Simulation summary

At the HSE06 ΔSCF level, a Ga atom (bonded to 4 O at 1.83 to 1.88 Å; 3.4 Å from the defect's centre; 4.5 Å into the amorphous InGaZn4O7 from the interface) at N on O's site with added H (charge +6; 4.0 Å into the amorphous InGaZn4O7 from the interface) in a stack of a-HfO2 on a-InGaZn4O7 (remark: atoms' shifts narrowly missed their lab check; one small model of the interface; includes a wider rearrangement of the stack; an unsure alignment; atoms move off their sites) shows a Ga 2p binding energy shift relative to the average inside the defect-free amorphous InGaZn4O7 of 0.20 eV.

At the HSE06 ΔSCF on r²SCAN geometries level, a random atom in amorphous GaZnO_x (Ga/Zn = 1/5) (no defects introduced) (remark: not checked against measurements; a learned potential made the glass) shows a ΔE_B(Ga 2p) relative to the Ga average in the defect-free film (mean of 14 sites) of 0.05 eV, a Ga 2p core-level shift (CLS) from the mean Ga 2p BE of the defect-free film, minimum across 14 sites of -0.31 eV, a ΔBE(Ga 2p) relative to the Ga mean in the defect-free film (max of 14 sites) of 0.21 eV, a site-to-site variation (1σ) in the Ga 2p core-level shift across 14 sites of 0.16 eV, a ΔE_B(O 1s) relative to the O average in the defect-free film (mean of 56 sites) of 0.11 eV and an O 1s core-level shift (CLS) from the mean O 1s BE of the defect-free film, minimum across 56 sites of -0.56 eV.

According to HSE06 ΔSCF on r²SCAN geometries, a Ga atom (neighbours O at 1.81, 1.82, 1.84 and 1.89 Å; nearest metal Zn at 3.03 Å) in amorphous GaZnO_x (Ga/Zn = 1/1) (non-defective cell, melt-quench realization 8) (remark: not checked against measurements; a learned potential made the glass) has a Ga 2p core-level shift (CLS) from the mean Ga binding energy in the pristine film of 0.34 eV.

At the HSE06 ΔSCF on r²SCAN geometries level, a Ga atom (neighbours O at 1.82, 1.87 and 1.89 Å; H at 1.59 Å; nearest metal Zn at 2.95 Å; 1.59 Å from the defect) at an O vacancy holding one H (charge +1; as H on metal; the missing O was bonded to 2 Ga and 1 Zn; nearest metals Ga at 1.9 Å, Zn at 2.0 Å, Ga at 2.5 Å, Ga at 2.5 Å and Zn at 3.5 Å) in amorphous GaZnO_x (Ga/Zn = 2/1) (remark: not checked against measurements; a learned potential made the glass; includes a lasting rearrangement of the glass; without the cell's charged background, about 0.2 eV higher per unit of positive charge) shows a Ga 2p core-level shift (CLS) from the mean Ga binding energy in the pristine film of 0.34 eV.

At the PBEsol ΔSCF on r²SCAN geometries level, Be on Ga's site in zinc-blende GaAs (F-43m) (charge -1, atom: Ga with 4 As at 2.45 to 2.47 Å, 3.9 Å from the defect) (remark: such values missed their lab check, which had only other elements; one k-point can split like atoms by about 0.3 eV) shows a Ga 2p core-level shift relative to the perfect crystal of -0.25 eV.

According to PBEsol ΔSCF on HSE06 geometries, a Ga atom (bonded to 3 N at 1.85 to 1.88 Å; 2.3 Å from the defect's centre; 1.0 Å into the GaN from the interface) at a Ga dangling bond (backed by three N) with added H (charge +2; 0.3 Å into the amorphous SiO2 from the interface) in a stack of GaN(1-100)–SiO2 interface structure (remark: atoms' shifts narrowly missed their lab check; one small model of the interface; the passivant doesn't stay bonded at the defect; a bond of the stack has broken; the defect has rebonded away from its first site; a final state kept from drawing electrons into an empty level) has a ΔE_B(Ga 2p) relative to the same atom in the defect-free system of 2.33 eV, an initial-state part of the defect-induced Ga 2p BE shift (same atom, with vs. without the defect) of 2.41 eV and a Ga 2p ΔBE, final-state part (with defect minus without, same atom) of -0.08 eV.

At the r²SCAN ΔSCF on HSE06 geometries level, a Ga atom (bonded to 4 O at 1.84 to 1.90 Å; 2.0 Å from the defect's centre; 1.8 Å into the amorphous InGa3Zn2O8 from the interface) at C on O's site with added H (charge +7; 2.9 Å into the amorphous InGa3Zn2O8 from the interface) in a stack of a-HfO2 on a-InGa3Zn2O8 (remark: atoms' shifts narrowly missed their lab check; one small model of the interface; includes a wider rearrangement of the stack; an unsure alignment; atoms move off their sites) shows a Ga 2p binding energy shift relative to the average inside the defect-free amorphous InGa3Zn2O8 of 1.40 eV.

According to LAK ΔSCF on r²SCAN geometries, a Ga atom (neighbours O at 1.81, 1.81 and 1.84 Å; H at 1.57 Å; nearest metal Ga at 3.01 Å; 1.57 Å from the defect) at interstitial H (charge -1; as H on metal; nearest metals Ga at 1.6 Å, Ga at 1.8 Å, Zn at 2.8 Å, Ga at 3.1 Å and In at 3.2 Å) in amorphous In-Ga-Zn oxide (In:Ga:Zn = 1:4:1) (remark: not checked against measurements; a learned potential made the glass; usually not the lowest form at this charge; without the cell's charged background, about 0.2 eV higher per unit of positive charge) has a Ga 2p core-level shift (CLS) from the mean Ga binding energy in the pristine film of -0.39 eV.